- Mo2N in I4_1/amd, random distribution of H on the N sublattice, 12.0 per 100 lattice sites, or 36% of the N sites: DFT (PBEsol) (remark: the perfect host distorts too; even the perfect host changes shape in PBEsol, so it may not keep this structure) density 9.72 g/cm³, volume change from the perfect crystal with as many sites (uncertain by 0.5 points or more) -3.6 %
- Ti substituting for Si at the asymmetric 82° grain boundary (-1 3 -2)/(-1 0 1) in C54 TiSi2, lowest arrangement found, 2.48 antisite atoms per nm², with a the shortest axis and c the longest: PBEsol + Landauer transport (remark: the same calculation in r2SCAN missed its lab check on pure metals' clean boundaries; includes any change in the boundary's own structure) specific resistance added to the clean boundary's -0.070 fΩ m²
- isolated neutral Co–Re atom pair, lowest electronic state found, head-on collision, by centre-of-mass energy: scalar-relativistic CCSD(T) (remark: not checked against measurements; lacks spin-orbit coupling, which matters here; less sure, as one determinant describes the pair poorly) distance of closest approach (at 1 eV) 1.850 Å, distance of closest approach (at 3 eV) 1.715 Å
- amorphous InGaZnO4, O atom (neighbours Zn at 2.04 Å (which has 4 O), In at 2.08 Å (5 O), Zn at 2.09 Å (4 O), In at 2.11 Å (5 O); 2.75 Å from the defect) at an O vacancy (charge 0; the missing O was bonded to 2 In and 1 Zn; nearest metals Zn at 1.7 Å, In at 1.8 Å, In at 2.2 Å, Zn at 2.7 Å and Zn at 3.1 Å): r²SCAN with a full core hole (remark: such values missed their lab check; a learned potential made the glass) shift of the onset of the O K-edge absorption (relative to the same atom without the defect) -0.54 eV, shift of the centroid of the O K-edge absorption (relative to the same atom without the defect) -0.03 eV
- Al4Ca in I4/mmm, 0.2 at.% excess Ca: RPBE + dilute-defect thermodynamics (remark: the same calculation in r2SCAN missed its lab check on diffusion in compounds; a lower path may exist) effective activation energy at 300 °C of diffusion by the Ca vacancy, formation plus migration (in the basal plane) 4.42 eV, effective activation energy at 300 °C of diffusion by the Al antisite-vacancy pair, formation plus migration (in the basal plane) 5.84 eV, effective activation energy at 300 °C of diffusion by the divacancy, formation plus migration (in the basal plane) 3.65 eV, effective activation energy at 300 °C of diffusion by the Ca interstitial, formation plus migration (in the basal plane) 3.36 eV
- gaseous RhH(C2H4)(acac)Cl, acac: acetylacetonate: ωB97X-D3(BJ) (remark: a species has a lower, rearranged form) dipole moment 5.90 D
- the aqueous cleavage of the Si-O bond of Si(OH)3-OB(OH)3⁻ (a cluster model of borosilicate glass) by OH⁻, 3 further explicit waters, etchant at 1 mol/L, associative path: r²SCAN-D4/SMD//B3LYP-D4 (remark: this method missed its lab check; the change with temperature is unreliable; continuum solvation is poor at so high a charge) log10 of the Eyring rate per bond in s⁻¹ (80 °C, 1 mol/L of etchant) 2.9
- surface reaction Al(C2H5)(ads) + H(ads) → Al(ads) + C2H6(ads) on Al/Ir-terminated IrAl(110): rev-vdW-DF2 Al-C distance in the transition state (breaking bond) 2.16 Å, C-H distance in the transition state (forming bond) 1.43 Å, magnitude of the transition state's imaginary frequency (rigid slab) 1311 cm-1, net Bader charge on the adsorbate in the transition state 1.28 e, zero-point correction to the forward barrier -0.03 eV